DFT results

| formula | symmetry | theory | total magnetic moment per atom [μB/atom] | lab value |
|---|---|---|---|---|
| Be2Mg3Te5 | P21 | r²SCAN+rVV10 | 0.00 | - |
| Fe2TeO5 | P21 | r²SCAN+rVV10 | 0.00 | - |
| GaCu2TlTe4 | I-4 | DFT (r2SCAN) | 0.00 | - |
| PdCl3 (palladium trichloride) | R-3 | r²SCAN+rVV10 | 0.00 | - |
| Ga3Al5O12 | R3 | DFT (r2SCAN) | 0.00 | - |
| CuFe2O4 (copper ferrite) | Cm | DFT (r2SCAN) | 0.42 | CuFe2O4 (spinel, Fd-3m): saturation moment per atom 0.186 μB (0 K) |
| NiMn2FeO6 | R3 | DFT (r2SCAN) | 0.00 | - |
| SnPtLu | P-62m | DFT (r2SCAN) | 0.00 | - |
| NbMn2O3F3 | P21 | r²SCAN+U | 0.00 | - |
| Hf5Ge3O16 | P31 | hybrid DFT (HSE06) | 0.00 | - |
| W2Sr3Li3N7 | R-3m | DFT (r2SCAN) | 0.00 | - |
| MoWB4 | P-6m2 | DFT (r2SCAN) | 0.00 | - |